First-principles data

verbeekite (palladium diselenide); DFT (r2SCAN); second-order elastic constant C11: 111 GPa; second-order elastic constant C12: 47.3 GPa; second-order elastic constant C13: 26.8 GPa; second-order elastic constant C22: 55.9 GPa; second-order elastic constant C23: 24.9 GPa; second-order elastic constant C33: 162 GPa
barium titanium sulfide [P21/m, monoclinic]; r²SCAN+rVV10; second-order elastic constant C11: 62.6 GPa; second-order elastic constant C12: 29.1 GPa; second-order elastic constant C13: 28.2 GPa; second-order elastic constant C22: 126 GPa; second-order elastic constant C23: 25.6 GPa; second-order elastic constant C33: 71.8 GPa
Ca2NiZn2 [C2/m]; DFT (r2SCAN); second-order elastic constant C11: 59.0 GPa; second-order elastic constant C12: 33.7 GPa; second-order elastic constant C13: 28.8 GPa; second-order elastic constant C22: 66.9 GPa; second-order elastic constant C23: 41.8 GPa; second-order elastic constant C33: 82.6 GPa
Fe1 Ir1 Na2 O6 [Cm, monoclinic]; r²SCAN+U; second-order elastic constant C11: 225 GPa; second-order elastic constant C12: 75.0 GPa; second-order elastic constant C13: 92.8 GPa; second-order elastic constant C22: 242 GPa; second-order elastic constant C23: 94.5 GPa; second-order elastic constant C33: 229 GPa
C18H26N4O12Zn [P-1]; r²SCAN+rVV10; second-order elastic constant C44: 11.9 GPa; second-order elastic constant C55: 14.0 GPa; second-order elastic constant C66: 11.0 GPa; second-order elastic constant C14: 7.3 GPa; second-order elastic constant C15: -6.6 GPa; second-order elastic constant C16: -9.3 GPa
LaMnCoSi2 [I-4m2]; DFT (r2SCAN); second-order elastic constant C11: 186 GPa; second-order elastic constant C12: 40.5 GPa; second-order elastic constant C13: 65.2 GPa; second-order elastic constant C33: 168 GPa; second-order elastic constant C44: 100 GPa; second-order elastic constant C66: 85.0 GPa
C16H11ClOSe [P-1]; r²SCAN+rVV10; second-order elastic constant C44: 7.9 GPa; second-order elastic constant C55: 4.6 GPa; second-order elastic constant C66: 6.5 GPa; second-order elastic constant C14: 2.2 GPa; second-order elastic constant C15: -1.1 GPa; second-order elastic constant C16: -2.3 GPa
Co4 Ga5 Mg1 [P4/mmm, tetragonal]; DFT (r2SCAN); second-order elastic constant C11: 196 GPa; second-order elastic constant C12: 92.6 GPa; second-order elastic constant C13: 96.4 GPa; second-order elastic constant C33: 175 GPa; second-order elastic constant C44: 45.2 GPa; second-order elastic constant C66: 90.6 GPa